Calculated properties

Calculations on the (F_C + Sc_Si) complex in 4H-silicon carbide (space group No. 186) (4H polytype, charge +1, spin 1/2, on the hexagonal site of C and the quasi-cubic site of Si, about Cs symmetry, nucleus: F with 2 Si at 1.88 to 1.89 Å and 1 Sc at 2.12 Å, part of the defect, 2.66 Å from the atom with the most spin) with r2SCAN on HSE06 geometries (remark: in a test radical the isotropic part was over 25% off the all-electron value) yield an isotropic ¹⁹F hyperfine coupling a of 817 MHz and an axial ¹⁹F hyperfine coupling b (A∥ = a + 2b) of 83.7 MHz.
Calculations on the (Ca_Al + F_O) complex in corundum (alumina) (charge +2, spin 1, about C1 symmetry, nucleus: F with 2 Al at 1.84 to 2.01 Å and 1 Ca at 2.10 Å, part of the defect, 5.7 Å from the atom with the most spin) with PBEsol on HSE06 geometries (remark: in a test radical the isotropic part was over 25% off the all-electron value) yield an isotropic ¹⁹F hyperfine coupling a of -0.71 MHz and an axial ¹⁹F hyperfine coupling b (A∥ = a + 2b) of 0.53 MHz.
With PBEsol on HSE06 geometries, we obtain for the (F_O + Y_Zr) complex in HfZrO₄ (HZO) (space group No. 7) (polar orthorhombic phase, Hf and Zr in alternate (001) planes, charge +1, spin 1/2, on the O site with 1 Hf and 2 Zr at a mean 2.11 Å, about C1 symmetry, nucleus: F with 1 Hf at 2.17 Å, 1 Y at 2.20 Å, 1 Zr at 2.27 Å and 1 O at 2.41 Å, part of the defect, 3.18 Å from the atom with the most spin) (remark: a lower, rearranged state exists; in a test radical the isotropic part was over 25% off the all-electron value) an isotropic ¹⁹F hyperfine coupling a of 1.17 MHz and an axial ¹⁹F hyperfine coupling b (A∥ = a + 2b) of 1.43 MHz.
Calculations on the (Li_Ga + Fᵢ) complex in wurtzite gallium nitride (charge -2, spin 1/2, about Cs symmetry, nucleus: F with 1 Li at 1.76 Å, part of the defect, 2.18 Å from the atom with the most spin) with HSE06 (remark: in a test radical the isotropic part was over 25% off the all-electron value) yield an isotropic ¹⁹F hyperfine coupling a of 290 MHz and an axial ¹⁹F hyperfine coupling b (A∥ = a + 2b) of 166 MHz.
With PBEsol on HSE06 geometries, we obtain for the (F_O + N_O) complex in hexagonal lanthanum oxide (space group No. 164) (charge -1, spin 1/2, on the O site with 6 La at a mean 2.73 Å and the O site with 4 La at a mean 2.39 Å, about Cs symmetry, nucleus: F with 6 La at 2.73 to 2.87 Å and 5 O at 3.02 to 3.10 Å, part of the defect, 5.04 Å from the atom with the most spin) (remark: this charge is never the stable one; the defect's images may have set the spin's place; in a test radical the isotropic part was over 25% off the all-electron value) an isotropic ¹⁹F hyperfine coupling a of -0.82 MHz and an axial ¹⁹F hyperfine coupling b (A∥ = a + 2b) of 1.09 MHz.
With DD-PBE0 on HSE06 geometries, we obtain for the (F_O + Mg_Ti) complex in antiferrodistortive strontium titanate (charge 0, spin 1/2, on the O site with 4 Sr and 2 Ti at a mean 2.49 Å, about C1 symmetry, nucleus: F with 1 Mg at 2.02 Å, 1 Ti at 2.13 Å and 2 Sr at 2.63 Å, part of the defect, 2.84 Å from the atom with the most spin) (remark: this charge is never the stable one; some of the distortion may be the host's own) an isotropic ¹⁹F hyperfine coupling a of -6.55 MHz, an axial ¹⁹F hyperfine coupling b (A∥ = a + 2b) of 1.58 MHz and a net spin on the atom (in its Voronoi cell) of -0.001 electrons.
Calculations on the (Ti_Zr + Fᵢ) complex in baddeleyite (zirconia) (charge -2, spin 1/2, about C1 symmetry, nucleus: F with 3 Zr at 2.21 to 2.38 Å and 5 O at 2.30 to 2.53 Å, part of the defect, 3.26 Å from the atom with the most spin) with DD-PBE0 on HSE06 geometries yield an isotropic ¹⁹F hyperfine coupling a of 0.07 MHz, an axial ¹⁹F hyperfine coupling b (A∥ = a + 2b) of 3.18 MHz and a net spin on the atom (in its Voronoi cell) of 0.003 electrons.
With HSE06, we obtain for the (F_O + Ti_Mg) complex in rock-salt magnesium oxide (charge +1, spin 1, about C4v symmetry, nucleus: F with 5 Mg at 2.10 to 2.22 Å and 1 Ti at 2.24 Å, part of the defect, 2.24 Å from the atom with the most spin) (remark: in a test radical the isotropic part was over 25% off the all-electron value) an isotropic ¹⁹F hyperfine coupling a of 2.71 MHz and an axial ¹⁹F hyperfine coupling b (A∥ = a + 2b) of -9.48 MHz.